With BEEF-vdW, we obtain for SrBi3Fe3TiO12 (R3) a net moment of 0.74 μB/atom.

With r2SCAN, we obtain for NiGeO3 (Cmcm) a net moment of 0.40 μB/atom.